Bi2FeRuO6 [R3] by PET-OMat-S (machine-learned potential) (remark: doubtful: the cell and its end members may not have kept one structure) -> energy of mixing from BiRuO3 and BiFeO3 in the R3c structure -9.144 meV/atom